First-principles data

formula  space group  functional  result  expt.
Ti2CBi  R-3m  r2SCAN  Ti atomic magnetic moment μ(Ti) 0.11 μ_B  -
YAu₈Zn₄ intermetallic  I4/mmm, tetragonal  r2SCAN  interband ε2 at 3 eV 6.1; interband ε2 at 5 eV 5.5  -
NaLuBeSe3  Cmcm  r2SCAN shifted to the HSE06 gap  long-wavelength limit of the optical refractive index n∞ 2.34; electronic dielectric constant 5.45; refractive index at 589 nm 2.46; long-wavelength birefringence 0.121; birefringence value (Δn) at λ = 589 nm 0.162; Abbe no. 14  -
K₃RuH₇ (potassium ruthenium hydride)  Fmm2, orthorhombic  r2SCAN  effective hole mass parallel to b 14 m0; hole mass parallel to the c-axis 44 m0; effective mass of holes in the a direction 45 m0  -
TaNbAu  P21/m  r2SCAN  C46 14.6 GPa  -
MgZrPd₂Al₂ intermetallic  P3̄m1, trigonal  r2SCAN  interband ε2 at 3 eV 11; interband ε2 at 5 eV 7.1  -
TiWFe₄ intermetallic  F4̄3m, cubic  r2SCAN  DOS at the Fermi level (SOC included) 1.00 per eV per atom; E_coh (SOC) 5.08 eV per atom  -
C13H11NO  P-1  r2SCAN+rVV10 shifted to the HSE06 gap  refractive index at 589 nm nearly normal to the ac plane 1.64; refractive index at 589 nm in a direction 8° from the a axis 1.93; n at 589 nm along the indicatrix axis 19° from the crystallographic c axis 2.14  -
SrMnGa₃ intermetallic  Pm3̄m, cubic  r2SCAN  total magnetic moment per atom 0.0 μ_B/atom  -
Tl₃Ba₂USe₆ (thallium barium uranium selenide)  C2/m, monoclinic  r2SCAN+rVV10  enthalpy of formation -1.4 eV per atom  -
SrAu₂Si₂ (strontium gold silicide)  P4/nmm, tetragonal  r2SCAN  DOS at the Fermi level (SOC included) 0.38 per eV per atom  -
tetragonal silver iodide  -  HSE06  calculated Eg 2.4 eV  AgI (phase not stated): band gap = 2.8 eV (298 K)
Y3Fe3Bi  P63/m  r2SCAN  bare plasma frequency ωpl 1.82 eV; √⟨v_F²⟩ 2.18 ×10⁵ m/s; λ × ρ0 35.5 ×10⁻¹⁶ Ω m²; lowest Drude plasma frequency 1.71 eV; maximum Drude plasma frequency 2.03 eV; ρ0λ along the best axis 28.8 ×10⁻¹⁶ Ω m²  -
Mg2NiGe2  C2/m  r2SCAN  average net Bader charge per Mg atom 1.61 e; average net Bader charge per Ni atom -0.79 e; average net Bader charge per Ge atom -1.21 e  -
CaYO(BO3)  Pnma  r2SCAN  principal EFG component Vzz at the Ca site -3.78 ×10²¹ V/m²; asymmetry parameter of the electric field gradient at Ca 0.30; magnitude of the Ca quadrupole coupling constant 3.73 MHz; max. NQR freq. (Ca) 0.793 MHz; principal EFG component Vzz at the Y site 9.88 ×10²¹ V/m²; asymmetry parameter of the electric field gradient at Y 0.24  -
Y3MgPd12  P4/mmm  r2SCAN  optical absorption per unit volume of a small spherical particle in water between 400 and 700 nm 10 μm²/μm³; optical absorption per unit volume of a small spherical particle in water between 700 and 1350 nm 7.7 μm²/μm³  -
Ni₅Ga₂Sb (nickel gallium antimonide)  I4/mmm, tetragonal  r2SCAN  principal EFG component Vzz at the Ga site -4.15 ×10²¹ V/m²; asymmetry parameter of the electric field gradient at Ga 0.00; magnitude of the Ga quadrupole coupling constant 17.1 MHz; max. NQR freq. (Ga) 8.57 MHz; principal EFG component Vzz at the Sb site 4.05 ×10²¹ V/m²; asymmetry parameter of the electric field gradient at Sb 0.00  -
Mg₂CoNi₂Zn₅ intermetallic  P4/mbm, tetragonal  r2SCAN  Ni–Zn nearest-neighbor distance 2.38 Å; Mg–Ni nearest-neighbor distance 2.51 Å; Co–Zn nearest-neighbor distance 2.62 Å  -
SrPd4Si4  P42/nmc  r2SCAN  minimum Si–Si interatomic distance 2.33 Å; Pd–Si nearest-neighbor distance 2.46 Å; Sr–Si nearest-neighbor distance 3.33 Å  -
LaHfNi₁₀ intermetallic  Pmmm, orthorhombic  r2SCAN  DOS at the Fermi level (SOC included) 0.73 per eV per atom; E_coh (SOC) 4.87 eV per atom  -
Ti2Rh5Si  Pbam  r2SCAN  principal EFG component Vzz at the Ti site -1.22 ×10²¹ V/m²; asymmetry parameter of the electric field gradient at Ti 0.12; magnitude of the Ti quadrupole coupling constant 7.29 MHz; max. NQR freq. (Ti) 1.56 MHz; principal EFG component Vzz at the Si site 2.70 ×10²¹ V/m²; asymmetry parameter of the electric field gradient at Si 0.39  -
WTeSe  P6̄m2, hexagonal  r2SCAN+rVV10  rigidity modulus 35.7 GPa; Young's modulus 85.2 GPa; Poisson ratio (ν) 0.19; volumetric mass density 9.38 g cm⁻³; B 37.0 GPa; universal anisotropy index A^U 3.2  -
YZr₄S₈ (yttrium zirconium sulfide)  R3̄m, rhombohedral  r2SCAN  principal EFG component Vzz at the Y site -0.88 ×10²¹ V/m²; asymmetry parameter of the electric field gradient at Y 0.00  -
RbTl₂Zn₂F₇ (rubidium thallium zinc fluoride)  I4/mmm, tetragonal  HSE06  calculated Eg 5.2 eV  -